First-principles data

| crystal | space group | system | method | remark | result |
|---|---|---|---|---|---|
| CeNi2In | Fm-3m | on the lattice of CeAu2In | optPBE-vdW | - | DOS near EF (about ±0.2 eV) 2.341 states/eV per atom; mean Fermi speed 1.582 10⁵ m/s; largest local magnetic moment (spin contribution) 0.000 Bohr magnetons |
| CNb2Se2 | #166 | - | r²SCAN+D3(BJ) | doubtful: the average over energy may be far from the value at the Fermi level itself, and can even change the other way | DOS near EF (about ±0.2 eV) 0.217 states/eV per atom |
| Co-Pt-Ni compound CoPt4Ni3 | #139 | - | GGA-PBEsol | - | DOS near EF (about ±0.2 eV) 1.407 states/eV per atom; spin polarization around the Fermi energy -58.12 %; largest local magnetic moment (spin contribution) 1.899 Bohr magnetons |
| TaNi3Si5 (tantalum nickel silicide) | #44 | - | MS-PBEl | - | DOS near EF (about ±0.2 eV) 0.447 states/eV per atom |
| LiGe2 (lithium germanide) | #166 | +3% uniaxial strain along [0001], other dimensions held | r²SCAN | - | DOS near EF (about ±0.2 eV) 0.343 states/eV per atom; mean Fermi speed 6.805 10⁵ m/s; strain energy 2.545 meV per atom; uniaxial stress σ (positive in tension) 1.598 GPa |
| Rb3CrTe4 (rubidium chromium telluride) | #217 | - | N12 | - | DOS near EF (about ±0.2 eV) 0.553 states/eV per atom; spin polarization around the Fermi energy 99.66 %; largest local magnetic moment (spin contribution) 1.229 Bohr magnetons |
| Nb-W-Pt-Al compound NbW4PtAl2 | #6 | - | r²SCAN+SOC | - | DOS near EF (about ±0.2 eV) 0.519 states/eV per atom |
| AlFeGaSc4Zn | #160 | - | r²SCAN | - | DOS near EF (about ±0.2 eV) 0.464 states/eV per atom |
| Sr-Zn-Ga-Pb compound Sr2Zn3Ga4Pb | #115 | - | GGA-PBEsol | - | DOS near EF (about ±0.2 eV) 0.334 states/eV per atom |
| Mg3LaY2Ag3 | Amm2 | - | PBEsol+SOC | - | DOS near EF (about ±0.2 eV) 0.854 states/eV per atom |
| O2SSbZr4 | #187 | - | r²SCAN | - | DOS near EF (about ±0.2 eV) 0.487 states/eV per atom |
| LuAg4 | I4/m | - | HSE | - | DOS near EF (about ±0.2 eV) 0.273 states/eV per atom; G_Hill 31.58 GPa; Hill Young's modulus EH 84.32 GPa; C11 114.1 GPa; C12 65.67 GPa; C13 76.71 GPa |
| ordered In2SSe0.5Te1.5 | #44 | on the lattice of Sb4S2SeTe3 | r²SCAN | - | DOS near EF (about ±0.2 eV) 0.449 states/eV per atom |
| Co5AlCu | I4mm | +1.6% biaxial strain in the (001) plane | HSE | doubtful: the cell isn't fully relaxed | DOS near EF (about ±0.2 eV) 0.286 states/eV per atom; spin polarization around the Fermi energy -12.75 %; largest local magnetic moment (spin contribution) 2.227 Bohr magnetons; strain energy 40.62 meV per atom; avg. in-plane stress (+ = tension) -5.835 GPa |
| Mn-Pt-Ni compound Mn4PtNi5 | #12 | - | BEEF-vdW | - | DOS near EF (about ±0.2 eV) 0.615 states/eV per atom; spin polarization around the Fermi energy -3.44 %; largest local magnetic moment (spin contribution) 3.463 Bohr magnetons |
| ordered Mg0.5Zn0.5HfPt2 | #166 | +2.4% uniaxial strain along [0001], other dimensions held | r²SCAN | - | DOS near EF (about ±0.2 eV) 0.470 states/eV per atom; strain energy 6.925 meV per atom; uniaxial stress σ (positive in tension) 5.210 GPa |